Formula	Space group	Case	Functional	Remark	Result	experiment
HfTeH2	R-3m	-	optB88-vdW	doubtful: the gap is so narrow that the bands may be inverted	reciprocal of the direction-averaged inverse hole effective mass 0.295 m_0	-
Sc3Se2Te2	C2/m	-	DFT-HSE06	-	computed VBM–CBM gap 0.0 eV	-
InAg5F8	C2/m	-	DFT-PBEsol	-	a 9.687 angstrom; unit-cell edge length b 7.383 angstrom; unit cell dimension c 7.076 angstrom; density 6.135 g/cc; ⟨dNN⟩ 2.202 angstrom; conventional unit-cell parameter β 120.4 °	-
CaLu3	P-6m2	-	DFT-r2SCAN	doubtful	intraband plasma energy for polarisation parallel to the basal plane 1.949 eV	-
Mg3NBi	Pm-3m	-	DFT (LDA)	without LO-TO splitting	highest phonon wavenumber at q = 0 (without LO–TO splitting) 431 cm⁻¹	-
AgInSnS4	I-4	-	PET-OMat-S (machine-learned potential)	-	Voigt–Reuss–Hill shear modulus 14.61 GPa; Hill Young's modulus EH 36.87 GPa; elastic stiffness constant C11 36.85 GPa; elastic stiffness constant C12 17.84 GPa; elastic stiffness constant C13 20.93 GPa; elastic stiffness constant C33 39.25 GPa	-
greenockite (CdS)	-	sheared by +2.25% between the [0001] and [1-100] axes	DSH	-	computed smallest valence-to-conduction band gap at the same k-point 2.555 eV	unstrained CdS (P63mc): band gap = 2.53 eV (298 K)
Al2GaN3	Immm	biaxial ε∥ = +1.5%, (010) plane	DFT-PBEsol	-	cell volume per atom 9 Å³ per atom	-
W5Ta	Cmmm	at 6 GPa	EAM (force field)	without LO-TO splitting	highest phonon wavenumber at q = 0 (without LO–TO splitting) 234 cm⁻¹	-
ordered Mg0.5Zn0.5Cu	P4/mmm	-	TM	-	DOS within ~0.2 eV of EF 0.263 states/eV per atom	-
Cu2Rb3CsO4	Amm2	-	DFT-PBEsol	without LO-TO splitting	highest phonon wavenumber at q = 0 (without LO–TO splitting) 764 cm⁻¹	-
CuPd5	P4/mmm	-	EAM (force field)	-	cell volume per atom 14 Å³ per atom	-
SnZnZr6	Pm-3	-	PET-OMat-S (machine-learned potential)	-	bulk modulus 94 GPa	-
AlZr2	P63/mmc	in the Ti2Al lattice	DFT (LDA)	-	DOS within ~0.2 eV of EF 0.757 states/eV per atom	-
CdCaOTe	P63mc	-	MACE-MPA-0+D3(BJ) (machine-learned potential)	-	bulk modulus 53 GPa	-
TaVSi2Sb2	P4mm	-	AM05	-	formation energy from the elements -0.4 eV atom⁻¹	-